DFT results

[HSE06] PtAu15 (P-6m2): average DOS within approximately ±0.4 eV of the Fermi level = 0.270 states/eV per atom
[MACE-MPA-0 (machine-learned potential)] monoclinic Al₄Ga₃N₇ (Cm), Si-on-Ga substitution (site 3 of 3), 1 out of 6: substitutional energy = -1.03 eV